First-principles data

crystal  space group  method  result
SmRh2Ge2  I4/mmm  r2SCAN  interband contribution to ε_2 at 3 eV 11; interband contribution to ε_2 at 5 eV 9.2
Ba1 Ca3 Cu1  #221  r2SCAN  interband contribution to ε_2 at 3 eV 3.3; interband contribution to ε_2 at 5 eV 2.7
Ac3As2Se  Immm  r2SCAN+rVV10  interband contribution to ε_2 at 0.5 eV 0.68; interband contribution to ε_2 at 0.75 eV 0.23; interband contribution to ε_2 at 1 eV 0.10; interband contribution to ε_2 at 1.25 eV 0.08; interband contribution to ε_2 at 1.5 eV 0.07; interband contribution to ε_2 at 2 eV 2.1
Cu3 In3 Sr1  #59  r2SCAN  interband contribution to ε_2 at 3 eV 11; interband contribution to ε_2 at 5 eV 4.4
Gd1 Ni3  #166  r2SCAN  interband contribution to ε_2 at 0.5 eV 77; interband contribution to ε_2 at 0.75 eV 59; interband contribution to ε_2 at 1 eV 49; interband contribution to ε_2 at 1.25 eV 38; interband contribution to ε_2 at 1.5 eV 34; interband contribution to ε_2 at 2 eV 25
B2 Co1 V2  #127  r2SCAN  interband contribution to ε_2 at 3 eV 21; interband contribution to ε_2 at 5 eV 9.9
Cu1 Pt3 Sr2 Zn4  #115  r2SCAN  interband contribution to ε_2 at 3 eV 9.6; interband contribution to ε_2 at 5 eV 4.3
Al6 Hf1 Li1  #123  r2SCAN  interband contribution to ε_2 at 0.5 eV 29; interband contribution to ε_2 at 0.75 eV 31; interband contribution to ε_2 at 1 eV 32; interband contribution to ε_2 at 1.25 eV 33; interband contribution to ε_2 at 1.5 eV 34; interband contribution to ε_2 at 2 eV 34
Au5 Bi1 Mg1  #123  r2SCAN  interband contribution to ε_2 at 3 eV 7.2; interband contribution to ε_2 at 5 eV 4.1
Sr2Pd6As3  P-62m  r2SCAN  interband contribution to ε_2 at 0.5 eV 39; interband contribution to ε_2 at 0.75 eV 39; interband contribution to ε_2 at 1 eV 25; interband contribution to ε_2 at 1.25 eV 29; interband contribution to ε_2 at 1.5 eV 22; interband contribution to ε_2 at 2 eV 19
Al2 Co1 Ta1  #123  r2SCAN  interband contribution to ε_2 at 0.5 eV 45; interband contribution to ε_2 at 0.75 eV 49; interband contribution to ε_2 at 1 eV 43; interband contribution to ε_2 at 1.25 eV 29; interband contribution to ε_2 at 1.5 eV 23; interband contribution to ε_2 at 2 eV 19
O1 Sc1 Y2 Zr1  #123  r2SCAN  interband contribution to ε_2 at 0.5 eV 69; interband contribution to ε_2 at 0.75 eV 51; interband contribution to ε_2 at 1 eV 31; interband contribution to ε_2 at 1.25 eV 27; interband contribution to ε_2 at 1.5 eV 19; interband contribution to ε_2 at 2 eV 20
V2WCr  Immm  r2SCAN  interband contribution to ε_2 at 3 eV 24; interband contribution to ε_2 at 5 eV 16
Cu1 Ru1 Sc1 Zr1  #216  r2SCAN  interband contribution to ε_2 at 3 eV 15; interband contribution to ε_2 at 5 eV 11
Ga2 Ir2 Si1  #164  r2SCAN  interband contribution to ε_2 at 3 eV 14; interband contribution to ε_2 at 5 eV 9.7
Hg2 O1 Rb4  #12  r2SCAN  interband contribution to ε_2 at 3 eV 1.4; interband contribution to ε_2 at 5 eV 2.1